DFT results

r²SCAN gives the (0001) surface of Eu2Pd3Ag14 (R-3m) a γ_surf of 0.99 J/m2.